{"compound": "CoCuSn₂", "space_group": "P6̄m2", "system": "neutral Co vacancy (VCo), 32-site supercell, all Δμ = 0 relative to the elemental phases", "method": "AM05", "remark": "doubtful: it includes the strain energy of another functional's geometry", "E_form [eV]": 0.5}
{"compound": "TiPt₆In", "space_group": "P4/mmm", "system": "neutral interstitial N atom (Nᵢ), 32-site supercell, all Δμ = 0 relative to the elemental phases", "method": "vdW-DF2", "remark": "doubtful: it includes the strain energy of another functional's geometry", "E_form [eV]": 3.8}
{"compound": "Ge₈Si₅C₃", "space_group": "Cm", "system": "neutral C vacancy (VC) (site 1 of 3), 48-site supercell, all Δμ = 0 relative to the elemental phases", "method": "PBEsol", "E_form [eV]": -0.8}
{"compound": "SrCaPt", "space_group": "F4̄3m", "system": "neutral Sr on the Ca site (SrCa), 48-site supercell, all Δμ = 0 relative to the elemental phases", "method": "MACE-MPA-0 (machine-learned potential)", "E_form [eV]": 0.1}
{"compound": "La₅Pt₂Sn", "space_group": "Fmmm", "system": "neutral Sn on the Pt site (SnPt) (site 2 of 2), 32-site supercell, all Δμ = 0 relative to the elemental phases", "method": "r2SCAN", "E_form [eV]": 1.0}
{"compound": "Hf₄MoC₃N₂", "space_group": "R3̄m", "system": "neutral C vacancy (VC) (next to 3 Hf and 3 Mo), 30-site supercell, all Δμ = 0 relative to the elemental phases", "method": "HSE06", "remark": "doubtful: it includes the strain energy of another functional's geometry", "E_form [eV]": 0.5}
{"compound": "Y₃TaPd₁₂", "space_group": "P4/mmm", "system": "neutral Pd vacancy (VPd) (site 1 of 5), 32-site supercell, all Δμ = 0 relative to the elemental phases", "method": "r²SCAN+SOC", "remark": "doubtful: it includes the strain energy of another functional's geometry", "E_form [eV]": 1.7}
{"compound": "Ga₆NP₅", "space_group": "P3m1", "system": "neutral Ga vacancy (VGa) (site 6 of 6), 48-site supercell, all Δμ = 0 relative to the elemental phases", "method": "PBEsol+D3", "remark": "doubtful: it includes the strain energy of another functional's geometry", "E_form [eV]": 3.9}
{"compound": "HCuTlSO5", "space_group": "P21/m", "system": "neutral O vacancy (site 1 of 4), 36-atom cell, from the pure elements", "method": "MACE-MPA-0 (machine-learned potential)", "E_form [eV]": 3.0}
{"compound": "AgCu₃", "space_group": "P4/mmm", "system": "neutral Cu vacancy (VCu) (next to 12 Cu), 32-site supercell, μ_Cu at the Cu-rich limit", "method": "PBEsol", "E_form [eV]": 1.2}
{"compound": "Ca₂RhPdN", "space_group": "P4/mmm", "system": "neutral Ca on the Pd site (CaPd), 40-site supercell, all Δμ = 0 relative to the elemental phases", "method": "optPBE-vdW", "remark": "doubtful: it includes the strain energy of another functional's geometry", "E_form [eV]": 1.0}
{"compound": "La₃Pd", "space_group": "Cmcm", "system": "neutral La vacancy (VLa) (14-fold site), 24-site supercell, μ_Pd at the Pd-rich limit", "method": "PET-MAD-S 1.6 (machine-learned potential)", "E_form [eV]": 1.1}
{"compound": "Sn₅Ge₄Si", "space_group": "Cm", "system": "neutral Si on the Sn site (SiSn) (site 4 of 5), 30-site supercell, all Δμ = 0 relative to the elemental phases", "method": "r²SCAN+SOC", "remark": "doubtful: it includes the strain energy of another functional's geometry", "E_form [eV]": 0.3}
{"compound": "Pt11In5", "space_group": "P2/m", "system": "neutral Pt vacancy (site 3 of 7), 32-atom cell, Pt-rich", "method": "r²SCAN+SOC", "remark": "doubtful: it includes the strain energy of another functional's geometry", "E_form [eV]": 1.0}
{"compound": "Y₄S₃O₄", "space_group": "Amm2", "system": "neutral Y vacancy (VY) (site 3 of 3), 33-site supercell, all Δμ = 0 relative to the elemental phases", "method": "LDA", "remark": "doubtful: it includes the strain energy of another functional's geometry", "E_form [eV]": 11.2}
{"compound": "In₂AlAsSb₂", "space_group": "P3m1", "system": "neutral Al on the Sb site (AlSb) (site 2 of 4), 36-site supercell, all Δμ = 0 relative to the elemental phases", "method": "r²SCAN+SOC", "remark": "doubtful: it includes the strain energy of another functional's geometry", "E_form [eV]": 1.7}
{"compound": "Ba2Au4In3Sb", "space_group": "P-4m2", "system": "neutral Au vacancy (site 1 of 3), 30-atom cell, from the pure elements", "method": "HSE06", "remark": "doubtful: it includes the strain energy of another functional's geometry", "E_form [eV]": 0.6}
{"compound": "TaSn₂S₄Se₂", "space_group": "P3̄m1", "system": "neutral Ta vacancy (VTa), 36-site supercell, all Δμ = 0 relative to the elemental phases", "method": "r²SCAN+D3(BJ)", "E_form [eV]": 3.6}
{"compound": "Ta₄Nb", "space_group": "I4/m", "system": "neutral Ta vacancy (VTa), 25-site supercell, μ_Nb at the Nb-rich limit", "method": "r²SCAN+SOC", "remark": "doubtful: it includes the strain energy of another functional's geometry", "E_form [eV]": 3.2}
{"compound": "Ca₄AuZn", "space_group": "P4/mmm", "system": "neutral Au vacancy (VAu), 24-site supercell, all Δμ = 0 relative to the elemental phases", "method": "vdW-DF-C09", "E_form [eV]": 2.0}
{"compound": "CsNa₂Bi", "space_group": "Pmmn", "system": "neutral Cs vacancy (VCs), 32-site supercell, all Δμ = 0 relative to the elemental phases", "method": "r²SCAN+SOC", "remark": "doubtful: it includes the strain energy of another functional's geometry", "E_form [eV]": 1.5}
{"compound": "Zn₇Ga₃", "space_group": "P1̄", "system": "neutral Ga on the Zn site (GaZn) (site 3 of 4), 30-site supercell, μ_Zn at the Zn-rich limit", "method": "PET-OMat-S (machine-learned potential)", "E_form [eV]": 0.0}
{"compound": "RuCoGa2", "space_group": "Fm-3m", "system": "neutral Ru-on-Ga antisite, 32-atom cell, from the pure elements", "method": "r2SCAN", "remark": "doubtful", "E_form [eV]": 1.1}
{"compound": "Zr₂Zn₃Ga₃", "space_group": "Pmmm", "system": "neutral Zn vacancy (VZn) (site 1 of 3), 32-site supercell, all Δμ = 0 relative to the elemental phases", "method": "r2SCAN", "E_form [eV]": 1.6}
{"compound": "HfNbN2", "space_group": "Pbcm", "system": "neutral Nb-on-Hf antisite, 32-atom cell, from the pure elements", "method": "BEEF-vdW", "remark": "doubtful: it includes the strain energy of another functional's geometry", "E_form [eV]": 1.2}
{"compound": "Ga₃Al₄P₆As", "space_group": "R3m", "system": "neutral Al on the Ga site (AlGa) (next to 1 As and 3 P), 42-site supercell, all Δμ = 0 relative to the elemental phases", "method": "WC", "remark": "doubtful: it includes the strain energy of another functional's geometry", "E_form [eV]": -0.4}
{"compound": "Ca₂CuGa₃Al₄", "space_group": "P4̄m2", "system": "neutral Ca vacancy (VCa), 30-site supercell, all Δμ = 0 relative to the elemental phases", "method": "r2SCAN", "E_form [eV]": 2.8}
{"compound": "Sc₄SbTe₄", "space_group": "C2/m", "system": "neutral Te vacancy (VTe) (5-fold site), 27-site supercell, all Δμ = 0 relative to the elemental phases", "method": "PBEsol", "E_form [eV]": 3.5}
{"compound": "La₂Ir₄CuGa₃", "space_group": "P4̄m2", "system": "neutral La on the Ga site (LaGa) (4-fold site), 30-site supercell, all Δμ = 0 relative to the elemental phases", "method": "r2SCAN", "E_form [eV]": 0.6}
{"compound": "Ti₆CuZn", "space_group": "P4/mmm", "system": "neutral Cu on the Zn site (CuZn), 32-site supercell, all Δμ = 0 relative to the elemental phases", "method": "PBEsol", "E_form [eV]": 0.6}
{"compound": "Ac₂ZnMnO₆", "space_group": "C2/m", "system": "neutral Mn on the Ac site (MnAc), 30-site supercell, all Δμ = 0 relative to the elemental phases", "method": "r2SCAN", "E_form [eV]": 6.3}
{"compound": "CsCuBr₃", "space_group": "I4/mmm", "system": "neutral Br vacancy (VBr) (site 2 of 2), 30-site supercell, all Δμ = 0 relative to the elemental phases", "method": "PBEsol", "E_form [eV]": 0.9}